First-principles data

crystal; symmetry; case; functional; remark; result
amorphous phase of In-Ga-Zn-O with 5:1:6 cation stoichiometry; -; O atom (bonded to 1 In and 3 Zn at 1.92 to 2.47 Å), defect-free, melt-quenched sample 3; LAK on r²SCAN geometries; "such values missed their lab check; a learned potential made the glass"; ¹⁷O quadrupolar coupling constant C_Q 3.48 MHz
reaction MoCp2* → Mo(cyclo[CCHCHCHCH])(Cp)* + H* on Mo(111); -; -; rev-vdW-DF2; this method missed its lab check; reaction barrier measured from the adsorbed reactant 0.70 eV
an As dangling bond (backed by two Ga) near the interface of Al2O3 on As-terminated GaAs(001); -; 0.7 Å into the GaAs from interface 1, the upper As-terminated (001) face of GaAs against Al2O3, Fermi level at the VBM of GaAs, against H2 molecules; DFT-HSE06; "one site in one model; not checked against measurements"; "formation energy relative to the H-passivated site (q = +1) -0.48 eV; formation energy relative to the H-passivated site (q = 0) 0.58 eV; formation energy relative to the H-passivated site (q = -1) 1.24 eV"
beta-Si3N4; P63/m, No. 176; substitutional Hg on the Si site, ground-state configuration in each charge state; DFT-r2SCAN; not checked against measurements; relaxation volume in charge state 0 15.9 Å3
bare W(110) surface; -; "reaction Ru(PhEt)(Et-chd) → C16H21Ru* + H* (by C-H scission; Ru(PhEt)(Et-chd) = (1-ethyl-1,4-cyclohexadiene)(ethylbenzene)ruthenium), surface cell area 1.13 nm²"; r²SCAN+rVV10; not checked against measurements; final-state energy with products adsorbed, relative to reactants at infinite separation -6.16 eV
vacuum-separated HfO2 (111) slab containing 8 cation planes and constructed from the non-centrosymmetric orthorhombic structure (space group Pca2_1); -; polar axis along c, clean surfaces; PBEsol in Quantum ESPRESSO on r²SCAN+rVV10 geometries; "not checked against measurements; includes the effect of the field from its faces' net charge"; slab energy in excess of the bulk crystal divided by the total area of both surfaces 1.528 J/m²
low-density a-InGaZnO4 (ρ = 4.75 g/cm³); -; "O atom (bonded to 2 In and 1 Ga; 2.71 Å from the defect) at an O vacancy (charge 0; the missing O was bonded to 2 In and 1 Ga; nearest metals In at 1.5 Å, Ga at 1.9 Å, Zn at 3.0 Å, In at 3.1 Å and Ga at 3.4 Å)"; HSE06 on r²SCAN geometries; "such values missed their lab check; a learned potential made the glass; includes a lasting rearrangement of the glass"; ¹⁷O quadrupolar coupling constant C_Q 3.93 MHz
(010) surface of fluorinated β-Ga2O3, 11.6 F atoms/nm²; -; reaction Ga* + F* + CH3SH(g) → Ga(SCH3)* + HF(g) at a top Ga atom (originally bonded to 3 F and 2 O), 1.37 nm² supercell; rev-vdW-DF2//r²SCAN+rVV10; "not checked against measurements; the surface is metastable, as it has a lower form"; reaction energy of the ligand uptake step -0.95 eV
Si-terminated bare CoSi2(111) surface (outermost trilayer Si-Co-Si); -; "surface Co atom (bonded to 7 Si, and to Se of the adsorbate; 0.4 Å below the adsorbate-free surface's top heavy atom) beside intact adsorbed H2Se, coverage = 0.91/nm2"; r²SCAN ΔSCF on r²SCAN+rVV10 geometries; "its lab check passed, but had no case like this; its calibration, in a metal, may not carry over; at best metastable, as a reacted form is lower"; binding energy of the Co 2p3/2 photoemission line (zero at the Fermi level, calibrated using one measured line) 778.35 eV
otherwise clean silicon(001)-2×1 with one gallium atom bonded to the first atom as its dimer partner; -; reaction H* + H* → H2(g) (recombinative desorption) at neighbouring atoms of two dimers in one row (Si-H and Si-H), 2.36 nm² supercell; rev-vdW-DF2//r²SCAN+rVV10; "not checked against measurements; a bare dimer is flat rather than buckled in some state"; "reaction energy with products at infinite separation 1.80 eV; reaction energy to the adsorbed products, before desorption 1.96 eV"
Si-Si bond-breaking attack of HF2⁻(aq) on the Si(SiH3)2(OH)-SiH3 cluster model of silicon; -; plus 4 explicit H2O, etchant conc. 1 M, proceeding associatively on a path other than the lowest found; LC-ωPBE-D3(BJ)/SMD//B3LYP-D4; this method missed its lab check; ΔG‡ at 25 °C (maximum rise in G from the reactants or any prior minimum) 93.8 kJ/mol
perovskite CaTiO3 with 1 Zr for Ti in 8 formula units; -; stress-free, space group P1, pseudocubic axes a ≤ b ≤ c, single domain at 0 K and fixed strain; DFT-PBEsol; "the same calculation in r2SCAN+rVV10 missed its lab check; seems to include a switch that may be irreversible; the cell is polar, so this may be a frozen ferroelectric's response; r2SCAN+rVV10 overestimates undoped CaTiO3's permittivity"; "dielectric constant along a between fields of ±1 MV/cm 180; P_ind at 1 MV/cm along the less polarizable of +a and −a 15.27 μC/cm²; a-axis stored energy density U at 1 MV/cm for the stiffer polarity 5.68 J/cm³; ΔPa at E = 1 MV/cm (softer polarity) 16.40 μC/cm²; a-axis stored energy density U at 1 MV/cm for the softer polarity 5.82 J/cm³"
distorted, bare (100) slab of cubic TaN; -; "Si atom (in C3H9Si; bonded to 3 C, and to Ta of the surface) of reacted SiMe3(NHSiMe3) (split into C3H10NSi (on Ta) and C3H9Si (on Ta)), coverage = 0.65/nm2"; RPBE ΔSCF on r²SCAN+rVV10 geometries; "not checked against measurements; the thin slab distorts; the surface is metastable, as it has a lower form; the slab is probably too thin, so it may be 0.4 eV off; other products may be lower"; core-level Si 2p3/2 binding-energy shift (relative to Si bonded to N and 3 C in gaseous SiMe3(NHSiMe3), after adding the adsorbate-free surface's work function) -2.94 eV
amorphous In-Ga-Zn oxide (In:Ga:Zn = 3:1:1); -; "O atom (bonded to 1 In, 1 Ga and 1 Zn; to 2 In, 1 Ga and 1 Zn without the defect; 2.56 Å from the defect) at an O vacancy (charge +2; the missing O was bonded to 2 In and 2 Zn; nearest metals Zn at 2.2 Å, Zn at 2.7 Å, In at 2.9 Å, Ga at 3.1 Å and Ga at 3.1 Å)"; HSE06 on r²SCAN geometries; "such values missed their lab check; a learned potential made the glass"; ¹⁷O quadrupolar coupling constant C_Q 5.42 MHz
Na dissolved interstitially in low-k organosilicate glass (SiCOH) with two CH3 groups for every three Si; -; q = +1, average of the lowest-energy sites of the cells; DFT-r2SCAN; "this method missed its lab check; the glass is a bond-switching model"; separation of the sodium atom from its closest neighbor 2.34 Å
bare Ru(0001) surface; -; "dicarbonyl(cyclopentadienyl)(ethyl)ruthenium adsorbed on a full inhibitor layer of acetic acid (bound by AcOH → C2H3O2* + ½ H2; 7.6 per nm²), surface cell area 1.57 nm²"; rev-vdW-DF2//r²SCAN+rVV10; not checked against measurements; energy change on adsorption of the intact molecule (negative if bound) -0.39 eV